Calculated properties

At the transition-state theory on r2SCAN+rVV10 level, the reaction O-AlMe(OiPr)* + N2O → O-Al(OMe)(OiPr)* + N2 (oxidant's insertion; following O-H* + AlMe2(OiPr) → O-AlMe(OiPr)* + CH4; the grafted Al is bonded to one O and one OH of the surface) on hydroxylated α-Al2O3(0001), with 15.3 bridging OH per nm² (1.37 nm² cell) (remark: not checked against measurements) shows a log10 of the reaction rate per free site (s⁻¹) from the gas phase at 1 Torr and 100 °C of -11.6, a log10 of the reaction rate per free site (s⁻¹) from the gas phase at 1 Torr and 200 °C of -8.7, a log10 of the reaction rate per free site (s⁻¹) from the gas phase at 1 Torr and 300 °C of -6.7, a log10 of the reaction rate per free site (s⁻¹) from the gas phase at 1 Torr and 400 °C of -5.3, a log10 of the rate constant (s⁻¹) for reaction from the adsorbed state at 100 °C of -7.0 and a log10 of the rate constant (s⁻¹) for reaction from the adsorbed state at 200 °C of -3.1.

According to rev-vdW-DF2, substitutional Ti at the W site in a freestanding 2H-WSe2 monolayer under a tensile biaxial strain of 2% (remark: a lower bound, as the guest's own compounds aren't counted; not checked against measurements) has a formation enthalpy of the neutral defect, ΔH_f(q = 0), W-rich, Ti chemical potential set by hcp Ti of -0.86 eV and a formation enthalpy of the neutral defect, ΔH_f(q = 0), Se-rich, Ti chemical potential set by hcp Ti of -2.31 eV.

According to r2SCAN+rVV10, a surface Si atom (bonded to F and 3 Si, and to N of the adsorbate; 1.2 Å below the adsorbate-free surface's top heavy atom) beside intact adsorbed ZrCp(NMe2)3 on F–Si(100)(2×1) with one Si–F bond per dimer atom (adsorbate coverage of 0.85 per nm²) (remark: at best metastable, as a reacted form is lower) has a r(Si-F) of 1.90 angstrom, a Si-Si bond length (min) of 2.39 angstrom, a length of the longest silicon–silicon bond of 2.50 angstrom and a substrate–adsorbate bond distance d(Si–N) of 1.86 angstrom.

At the r2SCAN+rVV10 level, a freestanding (010)-oriented antipolar Pbca HfO2 thin film with a thickness of 6 cation layers (planes indexed using lattice constants 10.0, 5.2, 5.0 Å, after adsorption of 2 HF on each face of the 50 Å² cell) (remark: not checked against measurements) shows a specific surface energy (mean of both faces, relative to the crystal and free HF at 0 K) of 0.32 J/m^2, a relative energy (references: bulk monoclinic P21/c and free HF, 0 K) of 108.7 meV per cation and an energy of the uncleaved crystal above the bulk monoclinic phase (space group P21/c) of 24.0 meV per cation.

According to LAK on r2SCAN geometries, an O atom (bonded to 2 In and 1 Ga; 2.75 Å from the defect) at an O vacancy with one H 3.6 Å away (charge -1; as H on metal; the missing O was bonded to 3 In; the metals nearest to the vacant site are Ga at 1.7 Å, In at 1.7 Å, In at 2.3 Å, In at 3.1 Å and In at 3.1 Å) in amorphous phase of In-Ga-Zn-O with 3:1:1 cation stoichiometry (remark: such values missed their lab check; a learned potential made the glass; it may ionize in a larger cell; metals trap two of the electrons, and in HSE06 such forms are almost never as stable as charge +1) has a ¹⁷O C_Q of 4.62 MHz.

According to ωB97M-V/SMD//B3LYP-D4, the aqueous InCl2(H2O)-AsH2 + H3PO4 reaction (In–As cleavage, InAs cluster model) (3 additional explicit H₂O, etchant at 1 mol L⁻¹, path starting with binding of the new group at the metal center) (remark: this method missed its lab check; includes the metal's uptake of water; the metal may hold too few waters) has an electronic energy change from the separated reactants to the first intermediate (metal bearing a new group other than water, bond still intact) of -73.4 kJ/mol and a ΔE_elec of transition state TS2 (2-fold H transfer) vs. separated reactants of -0.7 kJ/mol.

At the r2SCAN+rVV10 level, the reaction SiH(NMe2)3 → SiH(NMe2)2* + NMe2* (dissociative adsorption) on non-crystalline InGaZnO4 with an adsorbate-free surface (slab area 1.16 nm² per cell) (remark: one patch of a glass that a learned potential made; charges from the smooth valence density) shows a TS Bader charge summed over the atoms from the gas of 0.36 e and a Q_Bader (gas-derived atoms, adsorbed products) of 0.41 e.

At the binary-encounter-Bethe (BEB) theory on Hartree-Fock orbitals with an ωB97M-V threshold level, gaseous WF6(thf) (name: hexafluoro(tetrahydrofuran)tungsten) (remark: not checked against measurements) shows a total electron-impact ionization cross section Q_ion(100 eV) of 18.7 Å², a total electron-impact ionization cross section Q_ion(200 eV) of 16.8 Å², a total electron-impact ionization cross section Q_ion(500 eV) of 10.9 Å² and a total electron-impact ionization cross section Q_ion(1000 eV) of 6.85 Å².

According to DFT-r2SCAN, the (C_i–C_i) defect complex in 4H-SiC (lowest-energy configuration for each charge state) (remark: not checked against measurements) has a minimum principal component of the elastic dipole tensor, charge state +1, Fermi level at the valence band maximum (positive for expansion) of 8.5 eV, an intermediate principal double-force moment of the defect (elastic dipole, positive = expansive), charge +1, Fermi level at the top of the valence band of 19.0 eV and an elastic dipole tensor, max. principal value (q = +1, E_F at VBM, > 0 for expansion) of 60.4 eV.

According to rev-vdW-DF2, the dissociation of adsorbed SiH3CH3 into adsorbed CH3 and SiH3 on mixed Co/Si-terminated CoSi(100) precovered with 20.5 cobalt atoms per nm² (cell cross-section 1.17 nm^2) (remark: this method missed its lab check on clean surfaces' barriers; the path may rise further; only an estimate, as no saddle converged; further bonds break past the saddle) has an E_TS relative to the gas-phase reactant of -1.55 eV.

At the PBEsol ΔSCF on r2SCAN geometries level, the (S_P–V_In) defect complex in zinc-blende InP in No. 216 (charge -2, atom: P with 3 In at 2.52 to 2.53 Å, 2.2 Å from the defect) (remark: such values missed their lab check, which had only other elements; one k-point can split like atoms by about 0.3 eV) shows a P 2p binding energy shift with respect to the pristine bulk of -0.93 eV.

According to r2SCAN-D4//ωB97X-D3(BJ), the gas-phase protolysis MnCp2 + CH3C(O)OH → Mn(CH3C(O)O)Cp + CpH (remark: the same calculation in ωB97M-V missed its lab check on activation energies; a ground state's spin is unsure) has an activation enthalpy at 298 K (from separated reactants, sextet path) of -30.7 kJ/mol.

At the PBEsol on rescaled r2SCAN geometries level, an extra N atom in amorphous Ru72B28 (mean over cells, without zero-point energy) (remark: not checked against measurements; an unconverged hop may be higher; for H in metallic glasses such barriers are mostly above the measured ones; a learned potential made the glass) shows an activation energy for permeation per atom relative to N2 gas of 1.62 eV.

According to rev-vdW-DF2, an ordered monolayer of the carboxylic acid C8H8O2 (R-COOH → RCOO* + H*, R = benzyl, H* on a surface anion) on adsorbate-free monoclinic ZrO2(-111) surface (coverage 4.51 molecules nm⁻², 2 per surface cell) (remark: this kind of calculation missed its lab check) has a monolayer thickness (top atom of the uncoated surface to top atom of the molecules, excluding H) of 6.9 angstrom.

According to r2SCAN on r2SCAN+rVV10 geometries, a substrate-free TiO2 film (tetragonal rutile, P42/mnm) with (001) orientation and 10 layers of cations (2×2 cell, 3 O replaced by 2 N, done 2 times on each face per 84 Å²) (remark: not checked against measurements) has a specific surface energy (mean of both faces, relative to the crystal and free NH3 and H2O at 0 K) of 3.28 J/m^2, a ΔE_rxn for the bare film reacting with NH3 to release H2O, per 3 O exchanged for 2 N (negative = exothermic) of 4.849 eV and an absolute difference in E_vac between the top and bottom surfaces of 0.42 eV.

According to DFT-r2SCAN, V_N near the interfaces of Si3N4 on polar-terminated GaN (GaN side of interface 2, the N-face (000-1) of GaN facing Si3N4, 0.8 Å in, 3 Ga and 1 Si neighbours) (remark: one site in one model; one charge is only metastable; not converged with the cell's size; the same calculation in HSE06 missed its lab check) has a Fermi level position above the GaN VBM where the stable charge state changes between -1 and -2 of 2.52 eV and a Fermi level position above the GaN VBM where the stable charge state changes between -2 and -3 of 2.77 eV.

According to RPBE//rev-vdW-DF2, (CH3)3CNH2* → CH3C(CH2)(CH3)NH2* + H* on Mo(110) already carrying 8.0 × 10¹⁴ Cl adatoms/cm² (cell cross-section 1.12 nm^2) (remark: the layer rearranges into a higher form than its reference, and a lower one may exist; the barrier may be too high, as the path starts above the reactants' lowest state; the reactant is unbound in this method, so this means little) has a transition-state energy relative to the adsorbed reactant of 1.94 eV.

At the ωB97M-V//ωB97X-D3(BJ) level, the gas-phase dissociative ionization e⁻ + HfMe(NMe2) → HfMe + NMe2⁺ (rearranged) + 2 e⁻ (remark: not checked against measurements; the spin-orbit correction may lower a closed shell slightly too much) shows a reaction threshold energy from thermochemistry at 0 K of 9.68 eV.

According to PBEsol on rescaled r2SCAN geometries (VASP), platinum on a silver site at a coherent twin boundary (CTB) on (111) in Ag in No. 225 (bulk site taken as the zero of energy) (remark: not checked against measurements) has an E_site at d = 0.0 Å from the fault center (hexagonal layer) of 0.024 eV and a relative energy of the site with local cubic stacking at a distance of 2.4 Å from the middle of the fault of 0.012 eV.

According to r2SCAN+rVV10, a shorted capacitor of polar (Pca21) ZrO2 (001) between Ti-ended TiN(111) electrodes (8 cation planes thick, rock-salt TiN strained to fit the film, abrupt single-domain model, polarization counted from cubic fluorite, with 1/2 O removed and 1/2 N added for each outermost cation at its top interface, polarized toward the top interface, planes counted from the interface that the polarization points away from) (remark: not checked against measurements) has a mean Bader charge per cation in cation plane 7 of 2.64 e and a mean Bader charge per cation in cation plane 8 of 1.98 e.

According to RPBE on r2SCAN+rVV10 geometries, the short-circuited Ru(0001)/Pca2_1-Hf0.5Zr0.5O2(111)/Ru(0001) heterostructure (6 cation planes thick, ordered alloy, hcp Ru strained to fit the film, abrupt single-domain model, polarization counted from cubic fluorite, with In in place of all the outermost cations and 1/2 O removed for each outermost cation at its top interface, polarized toward the top interface) (remark: not checked against measurements) has a through-thickness electric field in the film (positive along P, negative against it) of 6.6 MV/cm.

At the DFT-r2SCAN level, an O atom (neighbours Ga at 1.86 Å (which has 4 O), Zn at 2.03 Å (3 O), In at 2.15 Å (6 O), Zn at 2.45 Å (5 O); 3.5 Å from the defect) at an O vacancy with one H 3.7 Å away (charge -1; as H on metal; the missing O was bonded to 2 In and 2 Zn; the metals nearest to the vacant site are Zn at 1.8 Å, In at 2.0 Å, Zn at 2.3 Å, In at 2.7 Å and In at 3.4 Å) in amorphous phase of In-Ga-Zn-O with 5:1:6 cation stoichiometry (remark: not checked against measurements; a learned potential made the glass; it may ionize in a larger cell; metals trap two of the electrons, and in HSE06 such forms are almost never as stable as charge +1; without the cell's charged background, about 0.2 eV higher per unit of positive charge; with the core hole its sign may differ) shows an O 1s XPS binding energy shift (initial-state approximation) referenced to the mean of all O sites in the defect-free film of -0.41 eV and an initial-state O 1s core-level binding energy shift relative to the same atom in the defect-free structure of -0.70 eV.

According to PW6B95-D3(BJ)//ωB97X-D3(BJ), the gas-phase protolysis SiH3N(CH3)2 + (CH3)2NNH2 → SiH2(N(CH3)2)(NHN(CH3)2) + H2 has a H(products) − H(reactants) at 298 K of -61.3 kJ/mol.

At the harmonic transition-state theory on r2SCAN+rVV10//rev-vdW-DF2 level, the elementary step RhCl(CO)2* + O* ⟶ RhCl(CO)* + CO2* on O-precovered Rh(111) at 9.9 O per nm² (cell cross-section 1.01 nm^2) (remark: the same calculation in rev-vdW-DF2 missed its lab check on clean surfaces' barriers; the layer rearranges into a higher form than its reference, and a lower one may exist; the search may have missed a lower arrangement of the layer; the barrier may be too low, as DFT didn't follow the whole path; DFT didn't follow the whole path; the slab's lower magnetic state isn't used; may be too fast, as any rise to the separated fragments isn't counted) shows a base-10 logarithm of the per-site forward rate constant in s⁻¹ at 200 °C and unit coverages of -2.1, a base-10 logarithm of the per-site forward rate constant in s⁻¹ at 300 °C and unit coverages of 0.5 and a base-10 logarithm of the per-site forward rate constant in s⁻¹ at 400 °C and unit coverages of 2.4.